Relaxed structures from a DFT study of these cases:
- a C dangling bond (backed by three Si) with added OH near the interface of Al2O3 on 4H-SiC(0001)
- a C dangling bond (backed by three Si) near the interface of Al2O3 on 4H-SiC(0001)

They can include metastable forms and reference structures, such as a clean host or a free molecule. Learned potentials proposed many of the starting structures, and made any amorphous part.

A periodic cell (Al50C75H4O82Si75, charge +2), relaxed in r2SCAN:
286
Lattice="11.0974 0 0 -0.4268 11.0892 0 0.2194 0.2714 24.2736" pbc="T T T"
C 8.174 0.783 0.118
C 10.315 3.087 0.193
C 7.32 3.741 0.17
C 4.279 4.444 0.172
C 6.519 6.646 0.211
C 0.435 8.254 0.242
C 5.588 9.619 0.184
C 0.058 0.047 0.277
C 5.176 1.516 0.312
C 1.264 5.269 0.338
C 3.443 7.526 0.288
C 8.649 8.899 0.298
C 2.592 10.488 0.292
C 2.214 2.345 0.354
C 9.522 5.967 0.47
Si 6.485 0.254 0.811
Si 0.456 1.832 0.821
Si 8.604 2.507 0.782
Si 5.614 3.263 0.841
Si 4.757 6.181 0.778
Si 6.882 8.387 0.823
Si 7.715 5.401 0.937
Si 1.711 7.04 0.883
Si 3.935 9.215 0.921
Si 8.987 10.676 0.875
Si 3.501 1.076 0.992
Si 2.653 4.042 1.01
Si 9.931 7.72 1.03
Si 0.904 9.912 0.955
Si 10.74 4.639 1.131
C 6.469 0.291 2.728
C 0.49 1.783 2.74
C 8.6 2.516 2.717
C 5.61 3.268 2.744
C 4.742 6.222 2.709
C 6.9 8.428 2.731
C 3.475 1.059 2.83
C 2.616 4.023 2.844
C 7.742 5.462 2.802
C 1.751 6.969 2.781
C 3.892 9.204 2.789
C 0.919 9.926 2.813
C 9.022 10.658 2.762
C 10.733 4.722 2.926
C 9.884 7.697 2.869
Si 1.761 0.559 3.432
Si 9.87 1.294 3.394
Si 6.896 2.019 3.372
Si 3.924 2.783 3.442
Si 6.017 4.988 3.404
Si 3.051 5.758 3.427
Si 8.158 7.2 3.428
Si 5.185 7.944 3.379
Si 2.195 8.69 3.436
Si 10.298 9.437 3.445
Si 7.313 10.154 3.391
Si 4.348 10.908 3.428
Si 0.924 3.478 3.477
Si 8.996 4.214 3.456
Si 0.069 6.473 3.485
C 1.762 0.556 5.312
C 9.874 1.298 5.291
C 6.885 2.027 5.276
C 3.907 2.777 5.316
C 0.919 3.496 5.34
C 9.008 4.239 5.329
C 6.023 4.993 5.292
C 3.047 5.739 5.312
C 0.062 6.467 5.349
C 8.159 7.205 5.31
C 5.177 7.945 5.28
C 2.192 8.684 5.317
C 10.3 9.436 5.319
C 7.311 10.158 5.285
C 4.328 10.905 5.307
Si 6.462 0.302 5.926
Si 3.472 1.047 5.938
Si 8.582 2.517 5.939
Si 5.618 3.268 5.931
Si 7.731 5.484 5.94
Si 4.752 6.229 5.938
Si 9.868 7.707 5.945
Si 6.879 8.439 5.933
Si 3.902 9.178 5.939
Si 0.911 9.917 5.946
Si 9.013 10.663 5.931
Si 0.481 1.776 5.952
Si 2.627 4.009 5.95
Si 10.724 4.736 5.958
Si 1.768 6.962 5.963
C 6.452 0.298 7.805
C 3.47 1.047 7.813
C 0.485 1.776 7.825
C 8.577 2.517 7.82
C 5.617 3.27 7.811
C 2.622 4.003 7.826
C 10.724 4.734 7.831
C 7.74 5.487 7.813
C 4.754 6.225 7.819
C 1.767 6.951 7.836
C 9.87 7.708 7.813
C 6.876 8.438 7.815
C 3.896 9.177 7.826
C 0.915 9.907 7.822
C 9.011 10.662 7.809
Si 5.181 1.542 8.436
Si 10.287 3.002 8.449
Si 10.726 11.135 8.448
Si 8.143 0.791 8.451
Si 2.196 2.277 8.457
Si 7.316 3.779 8.467
Si 4.332 4.499 8.453
Si 1.335 5.226 8.47
Si 9.444 5.989 8.455
Si 6.462 6.712 8.468
Si 3.471 7.454 8.47
Si 0.478 8.181 8.463
Si 8.581 8.936 8.451
Si 5.601 9.667 8.473
Si 2.616 10.416 8.464
C 8.122 0.783 10.34
C 5.179 1.553 10.303
C 10.275 2.986 10.322
C 4.331 4.491 10.341
C 9.46 6.003 10.319
C 6.467 6.705 10.347
C 0.487 8.166 10.348
C 8.576 8.941 10.322
C 10.731 11.12 10.324
C 2.201 2.281 10.359
C 7.324 3.798 10.374
C 1.332 5.207 10.364
C 3.461 7.446 10.363
C 5.588 9.66 10.374
C 2.614 10.426 10.361
Si 0.481 1.763 10.917
Si 8.56 2.503 10.906
Si 5.624 3.268 10.933
Si 10.696 4.726 10.947
Si 9.002 10.658 10.919
Si 6.41 0.298 10.993
Si 3.491 1.066 10.967
Si 2.627 4.003 10.954
Si 7.79 5.54 11.042
Si 4.768 6.219 10.964
Si 1.754 6.92 10.973
Si 9.863 7.722 10.968
Si 6.877 8.424 11.006
Si 3.882 9.168 10.974
Si 0.912 9.885 10.959
H 0.513 1.719 12.39
O 10.588 4.663 12.527
H 4.737 6.191 12.454
O 9.076 10.742 12.549
O 6.184 0.364 12.623
O 3.627 1.156 12.641
O 8.437 2.444 12.563
O 5.605 3.195 12.599
O 2.767 4.016 12.628
O 1.828 6.871 12.632
O 9.749 7.899 12.616
O 6.904 8.289 12.601
O 3.758 9.266 12.623
O 0.89 9.692 12.598
O 8.003 5.703 12.668
Al 4.245 10.844 13.491
Al 4.007 2.907 13.564
Al 9.351 4.102 13.647
Al 8.115 7.433 13.552
Al 6.894 2.347 13.747
Al 2.006 8.49 13.675
Al 10.163 9.446 13.687
Al 9.564 1.05 13.766
Al 2.545 5.43 13.927
O 10.325 2.626 14.14
O 10.485 11.128 14.416
O 7.957 1.03 14.61
O 5.127 1.944 14.634
O 7.725 3.761 14.575
O 8.682 8.929 14.595
O 2.704 10.151 14.608
O 3.928 4.398 14.714
O 2.87 7.097 14.722
O 0.463 8.753 14.755
O 2.04 1.695 14.892
Al 1.095 11.074 14.879
O 1.256 4.56 14.95
O 9.746 5.258 15.006
Al 0.706 2.812 15.059
O 7.608 6.833 15.222
O 5.135 10.48 15.153
Al 7.927 5.14 15.675
Al 6.676 11.194 15.787
Al 0.113 5.505 15.944
Al 3.798 9.625 16.069
Al 4.721 1.369 16.242
Al 8.12 8.407 16.185
Al 4.43 4.393 16.397
Al 2.827 7.168 16.478
O 10.949 2.379 16.636
O 0.96 6.889 16.616
Al 0.371 8.616 16.561
O 0.572 10.669 16.627
O 6.212 4.397 16.748
O 4.506 8.025 16.812
O 6.379 1.385 16.899
O 2.281 8.884 16.857
O 7.364 10.03 16.903
O 3.447 11.122 17.049
O 4.03 2.774 17.123
O 9.696 8.481 17.092
O 3.25 5.533 17.23
O 8.866 5.037 17.255
Al 0.214 0.933 17.562
O 0.322 4.702 17.598
Al 6.831 2.96 17.663
Al 10.022 3.566 17.726
O 7.261 7.477 17.669
Al 1.896 10.428 17.876
O 8.504 2.636 18.081
Al 5.604 7.791 18.175
Al 1.867 5.156 18.341
Al 8.562 6.441 18.261
O 1.813 1.085 18.415
Al 3.254 2.106 18.559
O 9.633 11.267 18.572
O 0.54 9.052 18.661
Al 7.128 10.314 18.687
Al 9.861 8.981 18.875
O 5.547 9.474 18.906
O 2.358 3.559 19.186
O 10.604 2.662 19.252
O 6.113 3.424 19.334
O 9.765 7.173 19.312
Al 9.118 1.509 19.396
O 2.676 9.954 19.367
O 4.557 1.161 19.484
O 5.31 6.464 19.476
O 7.35 0.81 19.568
O 8.009 5.504 19.649
O 1.741 6.403 19.62
O 8.22 9.295 19.599
Al 4.287 10.451 19.666
Al 6.378 5.085 19.892
Al 1.739 8.392 19.861
Al 0.995 2.863 20.113
Al 5.909 2.001 20.416
O 3.33 8.093 20.661
Al 9.326 6.174 20.76
Al 4.437 6.884 21.028
O 1.485 1.397 21.093
O 10.184 9.783 21.064
O 9.571 1.24 21.232
O 0.727 4.13 21.274
Al 1.603 5.714 21.323
Al 11.098 0.385 21.414
O -0.041 6.641 21.447
Al 8.512 9.144 21.391
O 4.492 10.31 21.442
O 4.426 2.55 21.587
O 3.459 5.44 21.578
O 8.288 7.343 21.627
O 1.34 9.067 21.569
O 9.156 4.481 21.715
O 7.122 2.277 21.809
O 6.395 5.122 21.751
O 5.732 7.853 21.853
Al 3.013 9.317 22.041
O 7.261 10.325 21.956
Al 3.016 1.452 22.104
Al 8.208 0.918 22.371
Al 7.619 3.906 22.436
H 10.812 6.716 22.41
Al 6.908 6.755 22.535
Al 5.739 9.572 22.483
Al 3.994 4.054 22.597
Al 10.69 4.381 22.709
Al -0.03 9.199 22.7
O 2.729 10.973 23.05
O -0.077 11.067 23.102
O 2.649 2.825 23.179
O 1.265 5.347 23.235
O 3.56 8.079 23.158
O 9.269 9.065 23.166
O 9.95 6.026 23.422
H 5.372 1.771 23.492

A periodic cell (Al50C75H4O82Si75, charge +2), relaxed in r2SCAN:
286
Lattice="11.0974 0 0 -0.4268 11.0892 0 0.2194 0.2714 24.2736" pbc="T T T"
C 8.203 0.848 0.112
C 7.343 3.811 0.146
C 10.341 3.198 0.177
C 4.326 4.533 0.174
C 6.506 6.73 0.193
C 0.47 8.298 0.187
C 5.611 9.712 0.224
C 0.047 0.189 0.261
C 5.209 1.606 0.328
C 1.323 5.331 0.324
C 3.487 7.653 0.326
C 8.7 8.961 0.258
C 2.626 10.606 0.323
C 2.249 2.446 0.352
C 9.523 6.048 0.468
Si 6.52 0.337 0.815
Si 0.489 1.95 0.846
Si 8.641 2.585 0.756
Si 5.65 3.351 0.843
Si 4.778 6.277 0.783
Si 1.753 7.115 0.85
Si 6.909 8.476 0.799
Si 7.747 5.504 0.879
Si 0.913 9.991 0.87
Si 9.015 10.744 0.874
Si 3.533 1.183 1.014
Si 2.691 4.151 0.993
Si 9.969 7.795 1.012
Si 3.965 9.328 0.973
Si 10.772 4.783 1.091
C 6.497 0.379 2.736
C 8.628 2.597 2.7
C 5.639 3.354 2.746
C 4.765 6.309 2.712
C 6.93 8.506 2.718
C 3.503 1.155 2.846
C 0.518 1.885 2.752
C 2.647 4.112 2.837
C 7.768 5.545 2.765
C 1.786 7.053 2.76
C 3.919 9.303 2.826
C 0.935 10.012 2.76
C 9.041 10.732 2.761
C 10.761 4.814 2.901
C 9.915 7.781 2.85
Si 1.784 0.643 3.416
Si 9.896 1.376 3.379
Si 6.927 2.104 3.365
Si 3.95 2.877 3.444
Si 9.029 4.302 3.424
Si 6.052 5.074 3.389
Si 3.079 5.841 3.423
Si 8.189 7.275 3.406
Si 5.214 8.028 3.38
Si 2.217 8.777 3.421
Si 10.327 9.517 3.426
Si 7.338 10.232 3.386
Si 4.379 11.004 3.441
Si 0.951 3.579 3.468
Si 0.101 6.554 3.466
C 1.783 0.627 5.301
C 9.896 1.372 5.28
C 6.91 2.106 5.269
C 3.929 2.857 5.32
C 0.943 3.576 5.335
C 9.034 4.316 5.307
C 6.048 5.072 5.283
C 3.069 5.817 5.31
C 0.089 6.543 5.335
C 8.185 7.277 5.293
C 5.202 8.02 5.28
C 2.211 8.76 5.307
C 10.326 9.508 5.305
C 7.334 10.231 5.28
C 4.354 10.987 5.315
Si 6.487 0.382 5.918
Si 3.491 1.123 5.934
Si 0.502 1.851 5.939
Si 8.606 2.594 5.923
Si 5.64 3.345 5.924
Si 2.646 4.087 5.949
Si 10.746 4.812 5.944
Si 7.755 5.556 5.926
Si 4.774 6.303 5.934
Si 9.892 7.779 5.93
Si 6.904 8.511 5.922
Si 3.922 9.255 5.933
Si 0.931 9.992 5.939
Si 9.038 10.736 5.918
Si 1.79 7.039 5.958
C 6.479 0.369 7.793
C 3.488 1.109 7.809
C 0.507 1.837 7.816
C 8.602 2.585 7.805
C 5.636 3.338 7.806
C 2.643 4.071 7.827
C 10.745 4.799 7.82
C 7.761 5.55 7.803
C 4.771 6.29 7.817
C 1.788 7.019 7.837
C 9.89 7.768 7.801
C 6.899 8.502 7.801
C 3.918 9.245 7.823
C 0.934 9.971 7.815
C 9.038 10.724 7.799
Si 8.172 0.857 8.435
Si 5.2 1.607 8.425
Si 10.31 3.066 8.436
Si 9.462 6.049 8.449
Si 8.601 8.997 8.44
Si 0.079 0.109 8.45
Si 2.214 2.343 8.45
Si 7.335 3.84 8.459
Si 4.351 4.565 8.455
Si 1.351 5.291 8.47
Si 6.478 6.777 8.456
Si 3.492 7.524 8.476
Si 0.493 8.248 8.459
Si 5.628 9.739 8.458
Si 2.629 10.477 8.466
C 8.158 0.839 10.32
C 5.196 1.605 10.29
C 2.22 2.336 10.346
C 10.3 3.036 10.305
C 4.348 4.548 10.348
C 9.471 6.045 10.316
C 6.479 6.762 10.327
C 0.49 8.221 10.339
C 8.594 8.988 10.309
C 5.63 9.734 10.348
C 10.754 11.169 10.335
C 7.34 3.842 10.367
C 1.344 5.262 10.369
C 3.483 7.519 10.373
C 2.621 10.473 10.363
Si 3.502 1.108 10.947
Si 0.504 1.815 10.916
Si 8.592 2.552 10.893
Si 5.64 3.315 10.937
Si 9.024 10.697 10.914
Si 6.453 0.37 10.969
Si 2.642 4.053 10.952
Si 10.706 4.765 10.957
Si 7.792 5.584 11.025
Si 4.786 6.281 10.97
Si 1.766 6.985 10.966
Si 9.87 7.759 10.963
Si 6.895 8.475 10.996
Si 3.933 9.25 10.981
Si 0.925 9.918 10.996
H 0.543 1.78 12.389
O 8.475 2.462 12.55
O 10.556 4.634 12.531
H 4.77 6.247 12.457
O 9.065 10.729 12.547
O 6.28 0.517 12.615
O 3.633 1.19 12.616
O 5.618 3.2 12.606
O 2.779 4.017 12.628
O 7.945 5.735 12.644
O 1.775 6.928 12.607
O 9.718 7.894 12.609
O 6.907 8.329 12.588
O 3.944 9.427 12.594
O 0.87 9.677 12.635
Al 4.038 2.863 13.534
Al 8.061 7.389 13.543
Al 4.333 10.945 13.495
Al 6.915 2.242 13.681
Al 9.366 3.972 13.657
Al 10.093 9.375 13.713
Al 9.566 0.961 13.814
Al 1.848 8.369 13.759
Al 2.529 5.274 14.006
O 10.343 2.522 14.166
O 10.44 11.018 14.467
O 7.955 0.96 14.624
O 5.056 1.772 14.598
O 7.711 3.671 14.561
O 8.616 8.875 14.623
O 2.625 9.965 14.609
O 3.925 4.265 14.738
O 2.778 6.939 14.729
O 0.335 8.609 14.79
Al 1.055 10.916 14.913
O 2.006 1.519 14.969
O 1.238 4.404 14.991
O 9.732 5.137 15.002
Al 0.699 2.656 15.134
O 5.111 10.412 15.145
O 7.595 6.736 15.203
Al 7.937 5.044 15.669
Al 6.656 11.122 15.798
Al 0.073 5.355 15.974
Al 3.751 9.496 16.016
Al 4.664 1.236 16.25
Al 8.043 8.31 16.192
Al 4.413 4.247 16.424
Al 2.778 7.035 16.489
O 0.906 6.743 16.628
Al 0.287 8.45 16.624
O 0.508 10.475 16.646
O 10.921 2.221 16.691
O 4.464 7.911 16.729
O 6.187 4.271 16.762
O 2.225 8.728 16.831
O 6.334 1.298 16.895
O 7.339 9.95 16.91
O 3.959 2.632 17.134
O 3.425 10.957 17.055
O 3.233 5.394 17.203
O 9.579 8.174 17.199
O 8.887 4.972 17.268
Al 0.195 0.751 17.581
O 0.317 4.549 17.61
O 7.178 7.392 17.621
Al 6.818 2.849 17.684
Al 10.004 3.441 17.776
Al 1.871 10.22 17.885
O 8.488 2.515 18.114
Al 5.539 7.72 18.105
Al 8.616 6.487 18.164
Al 1.874 5.001 18.331
O 1.794 0.86 18.427
Al 3.164 1.97 18.585
O 0.47 8.889 18.649
O 9.59 11.084 18.558
Al 7.065 10.204 18.696
O 5.472 9.381 18.859
Al 9.819 8.943 19.062
O 2.302 3.431 19.2
O 10.565 2.575 19.321
O 6.058 3.332 19.324
O 2.687 9.628 19.326
Al 9.135 1.346 19.439
O 5.145 6.447 19.419
O 4.486 1.074 19.512
O 7.791 5.523 19.511
O 1.875 6.298 19.52
O 9.748 7.017 19.45
O 7.304 0.702 19.569
O 8.087 9.134 19.631
Al 4.213 10.366 19.612
Al 6.196 5.025 19.83
Al 1.557 8.123 19.897
Al 0.918 2.903 20.218
Al 5.905 1.908 20.422
Al 8.996 6.013 20.666
Al 4.304 6.939 20.942
O 10.125 9.511 20.93
O 2.959 7.987 21.045
O 1.538 1.466 21.107
O 9.65 0.931 21.17
O 0.636 4.356 21.179
Al 1.68 5.879 21.367
O 0.565 7.319 21.398
Al 8.437 9.098 21.428
O 4.43 10.244 21.378
Al -0.172 11.177 21.477
O 4.491 2.57 21.6
O 3.51 5.444 21.566
O 9.129 4.538 21.73
O 6.344 5.039 21.72
O 8.241 7.226 21.744
O 1.208 9.864 21.728
O 7.21 2.212 21.767
O 5.644 7.798 21.77
O 7.185 10.238 22.021
Al 3.037 1.553 22.112
Al 2.894 9.516 22.087
Al 8.301 0.821 22.357
Al 7.597 3.845 22.426
Al 6.732 6.685 22.539
Al 0.045 8.651 22.473
Al 5.588 9.512 22.547
Al 4.08 4.105 22.596
Al 10.748 4.497 22.7
H 9.288 6.732 22.819
O 9.343 9.084 23.121
O 2.899 11.163 23.123
O 11.223 0.488 23.157
O 2.691 2.933 23.181
O 1.311 5.371 23.194
O 10.034 6.275 23.293
O 3.771 8.513 23.27
H 5.393 1.841 23.509

A periodic cell (Al50C75H4O82Si75, charge +1, net moment 1 μB), relaxed in r2SCAN:
286
Lattice="11.0974 0 0 -0.4268 11.0892 0 0.2194 0.2714 24.2736" pbc="T T T"
C 8.212 0.848 0.111
C 7.343 3.81 0.148
C 10.345 3.204 0.18
C 4.325 4.528 0.174
C 6.504 6.729 0.194
C 0.469 8.294 0.188
C 5.608 9.711 0.228
C 0.068 0.206 0.26
C 5.21 1.601 0.329
C 1.329 5.334 0.336
C 3.487 7.648 0.334
C 8.701 8.965 0.263
C 2.616 10.606 0.324
C 2.254 2.442 0.361
C 9.52 6.047 0.474
Si 6.518 0.336 0.82
Si 8.643 2.59 0.757
Si 5.646 3.35 0.844
Si 4.773 6.274 0.783
Si 1.747 7.108 0.85
Si 6.907 8.475 0.803
Si 0.487 1.96 0.856
Si 7.746 5.505 0.881
Si 0.903 9.974 0.879
Si 9.011 10.736 0.872
Si 3.528 1.182 1.016
Si 2.68 4.153 0.992
Si 9.961 7.792 1.012
Si 3.958 9.319 0.977
Si 10.773 4.792 1.092
C 6.501 0.377 2.737
C 8.631 2.597 2.701
C 5.641 3.351 2.746
C 4.766 6.307 2.712
C 6.933 8.505 2.719
C 3.506 1.152 2.848
C 0.521 1.889 2.759
C 2.651 4.11 2.84
C 7.769 5.543 2.766
C 1.787 7.053 2.762
C 3.92 9.303 2.828
C 0.937 10.01 2.764
C 9.05 10.733 2.756
C 10.764 4.815 2.903
C 9.917 7.78 2.851
Si 1.785 0.643 3.416
Si 9.899 1.379 3.381
Si 6.928 2.105 3.366
Si 3.948 2.877 3.444
Si 9.031 4.303 3.425
Si 6.052 5.073 3.39
Si 3.078 5.839 3.422
Si 8.19 7.273 3.409
Si 5.214 8.026 3.381
Si 2.217 8.773 3.424
Si 10.329 9.514 3.43
Si 7.339 10.231 3.386
Si 4.378 11.003 3.443
Si 0.953 3.582 3.471
Si 0.102 6.554 3.468
C 1.786 0.624 5.302
C 9.899 1.37 5.282
C 6.913 2.104 5.27
C 3.932 2.854 5.321
C 0.946 3.575 5.339
C 9.037 4.314 5.308
C 6.051 5.069 5.284
C 3.072 5.816 5.31
C 0.092 6.542 5.337
C 8.188 7.275 5.295
C 5.205 8.018 5.28
C 2.213 8.759 5.311
C 10.328 9.506 5.307
C 7.339 10.229 5.279
C 4.357 10.985 5.316
Si 6.492 0.379 5.918
Si 3.495 1.121 5.933
Si 0.507 1.848 5.939
Si 8.61 2.591 5.923
Si 5.643 3.342 5.923
Si 2.651 4.084 5.948
Si 10.75 4.809 5.945
Si 7.759 5.552 5.927
Si 4.778 6.3 5.933
Si 9.896 7.775 5.933
Si 6.908 8.508 5.923
Si 3.927 9.252 5.934
Si 0.936 9.989 5.94
Si 9.042 10.733 5.92
Si 1.794 7.036 5.959
C 6.481 0.367 7.794
C 3.49 1.107 7.81
C 0.509 1.835 7.816
C 8.604 2.583 7.806
C 5.639 3.335 7.806
C 2.645 4.069 7.826
C 10.747 4.798 7.821
C 7.763 5.548 7.804
C 4.774 6.289 7.817
C 1.79 7.017 7.838
C 9.892 7.766 7.803
C 6.901 8.5 7.802
C 3.921 9.243 7.824
C 0.936 9.969 7.817
C 9.04 10.722 7.801
Si 0.082 0.104 8.448
Si 8.175 0.853 8.433
Si 5.204 1.604 8.422
Si 2.217 2.339 8.446
Si 10.314 3.062 8.433
Si 9.467 6.044 8.447
Si 8.605 8.992 8.438
Si 7.34 3.836 8.455
Si 4.355 4.562 8.45
Si 1.355 5.287 8.466
Si 6.484 6.773 8.454
Si 3.496 7.52 8.474
Si 0.497 8.243 8.457
Si 5.632 9.734 8.457
Si 2.633 10.473 8.463
C 8.158 0.837 10.321
C 5.197 1.604 10.29
C 2.22 2.333 10.346
C 10.301 3.034 10.305
C 4.351 4.546 10.345
C 9.475 6.042 10.317
C 6.483 6.759 10.329
C 0.493 8.218 10.343
C 8.595 8.985 10.31
C 10.754 11.166 10.335
C 7.343 3.839 10.368
C 1.347 5.26 10.367
C 3.484 7.516 10.374
C 5.63 9.731 10.352
C 2.623 10.471 10.364
Si 3.501 1.109 10.941
Si 0.502 1.815 10.91
Si 8.592 2.55 10.886
Si 5.64 3.316 10.928
Si 2.643 4.053 10.942
Si 9.022 10.696 10.906
Si 6.45 0.37 10.962
Si 10.707 4.766 10.952
Si 7.793 5.583 11.02
Si 4.786 6.281 10.963
Si 1.767 6.982 10.961
Si 9.868 7.76 10.956
Si 6.894 8.475 10.991
Si 3.93 9.25 10.975
Si 0.924 9.92 10.989
H 0.54 1.779 12.385
O 8.479 2.457 12.549
O 10.568 4.631 12.53
H 4.768 6.242 12.452
O 9.066 10.727 12.544
O 6.278 0.517 12.615
O 3.635 1.192 12.615
O 5.622 3.203 12.601
O 2.781 4.017 12.623
O 7.955 5.725 12.645
O 1.78 6.917 12.608
O 9.719 7.893 12.609
O 6.909 8.325 12.587
O 3.934 9.421 12.595
O 0.869 9.679 12.634
Al 4.044 2.873 13.524
Al 8.066 7.386 13.533
Al 4.329 10.943 13.483
Al 9.363 3.98 13.644
Al 6.912 2.243 13.673
Al 1.851 8.375 13.747
Al 10.087 9.381 13.701
Al 9.561 0.97 13.8
Al 2.524 5.287 13.986
O 10.337 2.528 14.17
O 10.431 11.024 14.467
O 7.954 0.962 14.622
O 5.058 1.788 14.599
O 7.71 3.672 14.558
O 8.617 8.875 14.621
O 2.623 9.968 14.61
O 3.921 4.275 14.732
O 2.778 6.946 14.729
O 0.337 8.62 14.785
Al 1.046 10.909 14.906
O 1.997 1.512 14.977
O 1.24 4.406 14.987
O 9.732 5.14 14.999
Al 0.696 2.657 15.13
O 5.105 10.422 15.144
O 7.596 6.737 15.201
Al 7.94 5.046 15.662
Al 6.654 11.126 15.795
Al 0.075 5.355 15.969
Al 3.746 9.499 16.013
Al 4.661 1.236 16.243
Al 8.042 8.31 16.187
Al 4.406 4.247 16.418
Al 2.774 7.036 16.486
O 0.901 6.747 16.622
Al 0.283 8.454 16.617
O 0.5 10.47 16.646
O 10.919 2.225 16.693
O 4.461 7.915 16.73
O 6.179 4.27 16.763
O 2.222 8.729 16.831
O 6.33 1.298 16.896
O 7.334 9.951 16.907
O 3.954 2.631 17.131
O 3.421 10.958 17.054
O 3.228 5.395 17.202
O 9.576 8.176 17.198
O 8.881 4.971 17.266
Al 0.191 0.75 17.575
O 0.313 4.553 17.61
O 7.175 7.393 17.619
Al 6.813 2.851 17.684
Al 10 3.443 17.777
Al 1.867 10.218 17.884
O 8.483 2.518 18.117
Al 5.536 7.722 18.107
Al 8.61 6.484 18.163
Al 1.871 5.001 18.334
O 1.79 0.857 18.421
Al 3.161 1.966 18.581
O 0.468 8.888 18.649
O 9.584 11.092 18.557
Al 7.065 10.207 18.694
O 5.471 9.385 18.86
Al 9.817 8.936 19.064
O 2.297 3.428 19.195
O 10.558 2.579 19.327
O 6.053 3.334 19.326
O 2.686 9.626 19.324
Al 9.133 1.348 19.445
O 5.144 6.448 19.419
O 9.744 7.016 19.447
O 4.486 1.073 19.507
O 7.79 5.524 19.511
O 1.873 6.298 19.521
O 7.306 0.703 19.571
O 8.084 9.134 19.629
Al 4.21 10.366 19.616
Al 6.195 5.027 19.836
Al 1.551 8.123 19.904
Al 0.916 2.901 20.22
Al 5.896 1.913 20.427
Al 8.995 6.014 20.67
Al 4.302 6.937 20.945
O 10.121 9.513 20.92
O 2.954 7.983 21.048
O 1.54 1.457 21.092
O 9.65 0.925 21.184
O 0.635 4.354 21.175
Al 1.678 5.878 21.378
O 0.556 7.317 21.392
Al 8.434 9.104 21.43
O 4.424 10.243 21.381
Al -0.171 11.168 21.477
O 4.485 2.565 21.599
O 3.514 5.438 21.56
O 9.131 4.541 21.731
O 6.352 5.043 21.718
O 8.239 7.232 21.743
O 1.204 9.851 21.719
O 7.207 2.215 21.765
O 5.644 7.796 21.766
O 7.173 10.237 22.018
Al 3.027 1.55 22.117
Al 2.889 9.512 22.095
Al 8.287 0.82 22.36
Al 7.6 3.849 22.433
Al 6.733 6.687 22.543
Al 0.044 8.64 22.483
Al 4.066 4.101 22.606
Al 5.577 9.505 22.557
Al 10.759 4.502 22.709
H 9.285 6.728 22.824
O 9.349 9.109 23.112
O 2.884 11.157 23.124
O 0.206 0.525 23.159
O 2.686 2.928 23.179
O 1.316 5.371 23.186
O 10.034 6.277 23.293
O 3.777 8.516 23.269
H 5.392 1.838 23.511
